DFT results

With r²SCAN, we obtain for Ti5B2Sb (space group I4/mcm) a Ti 3d partial density of states at the Fermi level per eV per Ti atom of 1.24, a B 2p partial density of states at the Fermi level per eV per B atom of 0.10, a Sb 5s partial density of states at the Fermi level per eV per Sb atom of 0.010 and a Sb 5p partial density of states at the Fermi level per eV per Sb atom of 0.059. With r²SCAN, we obtain for NiGaCr<sub>4</sub>Se<sub>8</sub> (nickel gallium chromium selenide) (space group No. 216) a G-modulus of 37.9 GPa, an E of 97.6 GPa, a Poisson's ratio (μ) of 0.29, a density of 5.63 g/cm3, a hydrostatic bulk modulus of 76.5 GPa and an A<sub>U</sub> of 0.02. With HSE06, we obtain for BaZn<sub>2</sub>Ti<sub>2</sub>O<sub>7</sub> (barium zinc titanium oxide) (space group No. 44) a calculated direct band gap of 4.64 eV and a calculated E<sub>g</sub> (with SOC) of 4.05 eV. With r²SCAN, we obtain for Ni7Rh3 (space group C2/m) a magnetization of 0.87 T and a spin polarization at E<sub>F</sub> of -65 %. With r²SCAN, we obtain for Na6WN4 (space group P63mc) an energy spacing of the two uppermost valence bands of 0.00 eV. With r²SCAN, we obtain for CsK<sub>2</sub>RhO<sub>4</sub> (cesium potassium rhodium oxide) (space group No. 121) a hole effective mass in the ab plane of 5.7 m0. With r²SCAN, we obtain for Ca<sub>2</sub>Ir<sub>4</sub>AlGe<sub>3</sub> (calcium iridium aluminum germanide) (space group No. 115) a calculated VBM–CBM gap of 0.00 eV. Calculations on In<sub>2</sub>CrF<sub>6</sub> (indium chromium fluoride) (space group No. 2) with r²SCAN+U yield a mean atomic volume of 15.2 Å³/atom. Calculations on Na<sub>2</sub>BeH<sub>4</sub> (sodium beryllium hydride) (space group No. 62) with r²SCAN yield an electron effective mass m* of 0.63 m0. With r²SCAN, we obtain for DyAlGe (dysprosium aluminum germanide) (space group No. 63) a wavelength of the reflectance dip of 520 nm and a reflectance at the dip of 51 %. With r²SCAN, we obtain for ScHf<sub>5</sub>C<sub>6</sub> (scandium hafnium carbide) (space group No. 12) a bare Drude plasma energy of 4.48 eV, a lowest plasmon excitation energy of 16.07 eV, a quasi-static Q<sub>LSPR</sub> (−ε<sub>1</sub>/ε<sub>2</sub>) at 633 nm of 0.14, an opaque-surface solar absorptance α<sub>sol</sub> of 46 %, a VLT (10 nm film) of 38 % and an energy width ΔE of the hyperbolic window of 0.00 eV. With r²SCAN, we obtain for HfCuZn11 (space group C2/m) an elastic constant C<sub>46</sub> of 0.8 GPa. Calculations on AsSeBr (space group No. 11) with HSE06 yield a calculated VBM–CBM gap of 1.58 eV. Calculations on C<sub>18</sub>H<sub>10</sub>Cl<sub>6</sub>N<sub>4</sub> (space group No. 15) with r²SCAN+rVV10 yield a mean net atomic charge of C from Bader analysis of 0.29 e, a mean net atomic charge of H from Bader analysis of 0.12 e, a mean net atomic charge of N from Bader analysis of -1.27 e and a mean net atomic charge of Cl from Bader analysis of -0.21 e. With r²SCAN, we obtain for Ca<sub>5</sub>Ge<sub>5</sub>Si<sub>2</sub> (space group No. 12) an average Bader volume per Ca atom of 14.5 Å^3, an average Bader volume per Ge atom of 31.6 Å^3 and an average Bader volume per Si atom of 24.2 Å^3. With HSE06, we obtain for Sn6As2TeSe3 (space group C2/m) a calculated VBM–CBM gap of 0.00 eV. Calculations on Dy5Mo2O12 (space group C2) with r²SCAN+U yield a minimum Mo–O interatomic distance of 1.87 Å and a minimum Dy–O interatomic distance of 2.22 Å. With r²SCAN+rVV10, we obtain for C<sub>9</sub>H<sub>10</sub>N<sub>4</sub>O<sub>2</sub> (space group No. 2) an elastic constant C<sub>11</sub> of 16.9 GPa, an elastic constant C<sub>12</sub> of 13.5 GPa, an elastic constant C<sub>13</sub> of 7.7 GPa, an elastic constant C<sub>22</sub> of 22.6 GPa, an elastic constant C<sub>23</sub> of 5.4 GPa and an elastic constant C<sub>33</sub> of 34.0 GPa. Calculations on Y<sub>6</sub>Ag<sub>2</sub>N (yttrium silver nitride) (space group No. 14) with r²SCAN yield an incompressibility of 64 GPa. Calculations on ordered Rb<sub>0.5</sub>K<sub>0.5</sub>SnBr<sub>3</sub> (space group No. 146) with r²SCAN+rVV10 yield an occupation n_5p per Sn atom of 1.5, an occupation n_4p per Br atom of 5.5 and a centroid of the occupied Br 4p PDOS (E<sub>VBM</sub> = 0) of -2.52 eV. Calculations on Hf3Ir5 (space group Cmmm) with r²SCAN yield an ε<sub>2</sub> at 3 eV excluding the intraband (Drude) term of 20 and an ε<sub>2</sub> at 5 eV excluding the intraband (Drude) term of 14. With r²SCAN+rVV10, we obtain for Cs<sub>2</sub>B<sub>2</sub>S<sub>7</sub> (space group No. 15) an average Bader volume per Cs atom of 38.3 Å^3, an average Bader volume per B atom of 3.5 Å^3 and an average Bader volume per S atom of 28.9 Å^3. With r²SCAN, we obtain for ScAuSb2 (space group Cm) an incompressibility of 81 GPa. With r²SCAN, we obtain for LiScSeS (space group R3m) a mean atomic volume of 19.2 Å³/atom. With r²SCAN+rVV10, we obtain for ordered CaBr<sub>0.5</sub>Cl<sub>1.5</sub> (space group No. 166) an electron effective mass m* of 0.86 m0. Calculations on AgCoS<sub>2</sub> (silver cobalt sulfide) (space group No. 160) with r²SCAN yield an electron effective mass m* of 0.43 m0. With r²SCAN, we obtain for V<sub>3</sub>Pd<sub>4</sub> intermetallic (space group No. 191) a 450 nm reflectance of 60 %, a 550 nm reflectance of 61 %, a 633 nm reflectance of 60 % and a 650 nm reflectance of 62 %. With r²SCAN, we obtain for NaGaCr<sub>4</sub>S<sub>8</sub> (sodium gallium chromium sulfide) (space group No. 216) a Ga NQCC (absolute value) of 0.778 MHz, a highest Ga NQR frequency of 0.389 MHz, a chromium electric field gradient (V<sub>zz</sub>) of -0.73 ×10²¹ V/m², an EFG asymmetry parameter η at the Cr site of 0.21, a Cr NQCC (absolute value) of 2.63 MHz and a highest Cr NQR frequency of 1.33 MHz. With r²SCAN+rVV10, we obtain for ZrSnSe4 (space group Pmn21) an opaque-surface solar absorptance α<sub>sol</sub> of 67 %, a VLT (10 nm film) of 50 %, an energy width ΔE of the hyperbolic window of 0.00 eV and an average interband ε₂ between 800 and 2500 nm of 3.8. With r²SCAN+rVV10, we obtain for C<sub>12</sub>H<sub>12</sub>CuN<sub>2</sub>O<sub>6</sub>S (space group No. 15) a local magnetic moment on N of 0.05 μ_B and a local magnetic moment on Cu of 0.69 μ_B. Calculations on Na<sub>2</sub>BaMn(PO<sub>4</sub>)<sub>2</sub> (space group No. 164) with HSE06 yield a calculated direct band gap of 5.44 eV. Calculations on Co<sub>2</sub>MnS<sub>4</sub> (cobalt manganese sulfide) (space group No. 74) with r²SCAN yield a minimum Co–S interatomic distance of 2.20 Å and a minimum Mn–S interatomic distance of 2.37 Å.